α-cristobalite SiO2(101) with 4.9 Q³ silanols/nm², C atom (in C4H11O2Si; bonded to 3 H and C; one of 2 alike) of the adsorbed product of the step O-Si(OEt)3* → O-SiH(OEt)2* + MeCH=O (earlier: Si(OEt)4 binds at O-H and loses OEt as EtOH), coverage 0.61 per nm² by r²SCAN+rVV10 (remark: the product may have lower forms) => C–H bond length 1.09 Å, bonded C–C distance 1.51 Å, vertical position with respect to the top non-H surface atom prior to adsorption 1.8 Å